First-principles data

Q: What does DFT (r2SCAN) give for a (101)-oriented surface of Sr2RuO5 (Pnma, orthorhombic)?
A: The work function is 4.27 eV.

Q: What does DFT (r2SCAN) give for Li3MgBe2P3 (I4mm, tetragonal)?
A: The volume is 14.1 Å³ per atom.

Q: What does PBEsol+DMFT at 600 K give for MnAlB3O7 (Cmme, orthorhombic) (double counting: following, bands: pbesol, kelvin: 600)?
A: The magnetic ions' share of the states at the poorer edge of the gap by DMFT, taken as 0 if there is no gap or a wide band sets it is 29 %.

Q: What does DFT (r2SCAN) give for SrCuScF6 (P1, triclinic)?
A: The density is 4.21 g/cm³, the energy above competing phases is 74 meV/atom, the cohesive energy is 5.22 eV/atom and the states at Fermi level is 0.01 per eV per atom.